Simulation summary

At the LC-ωPBE level, LiCuAl₂Se₄ (I-4, tetragonal) shows a calculated electronic band gap of 7.84 eV.